Simulation summary

* Sr2Au2GeSi (space group P4mm): DFT-PBEsol volume 23.9 Å³/atom